Computed values

At the r2SCAN+rVV10 level, the reaction Si-N + HF → Si-F + H-N of one molecule with one Si-N bond in SiOCN (amorphous, 11 at% H, model formula Si40O40N18C10H14) (at one 1.72 Å bond picked as typical, with the attacked Si bonded to 2 O and 2 N, and the leaving N to 3 Si at angles of 118° and 118° to the bond, with the molecule beside it, before it reacts) (remark: the glass is a bond-switching model) shows a separation between the Si under attack and the departing N of 1.72 angstrom, a distance between the attacked Si and the F of the molecule of 4.23 angstrom, a F(molecule)–H(transferred) distance of 1.00 angstrom and an interatomic distance between the departing N and the migrating H of 3.69 angstrom.
At the r2SCAN+rVV10 level, the reaction Si-N + NH3 → Si-NH2 + H-N of one molecule with one Si-N bond in hydrogenated amorphous silicon carbonitride (a-SiCN:H, 39 at.% H, Si36N22C28H54 cell) (at one 1.77 Å bond picked as typical, with the attacked Si bonded to 1 N and 3 C, and the leaving N to 3 Si at angles of 113° and 119° to the bond, in the product) (remark: the glass is a bond-switching model) shows a separation between the Si under attack and the departing N of 3.36 angstrom, a distance between the attacked Si and the N of the molecule of 1.78 angstrom, a N(molecule)–H(transferred) distance of 1.63 angstrom and an interatomic distance between the departing N and the migrating H of 1.05 angstrom.